DFT results

At the r2SCAN level, Sn2LaPt in Cmcm shows a density of 9.656 g/cm³, a mean distance to the nearest neighbour of 2.850 Å, a lattice constant a of 4.505 Å, a lattice constant b of 11.84 Å, a lattice constant c of 7.373 Å and a mean distance from the Sn site to its 12 nearest neighbours of 3.293 Å.

At the r2SCAN level, TiNi4Cd3 in I4/mmm shows a density of 8.987 g/cm³, a mean distance to the nearest neighbour of 2.632 Å, a lattice constant a of 4.085 Å, a lattice constant c of 13.73 Å and a mean distance from the Cd site to its first shell of neighbours of 2.818 Å.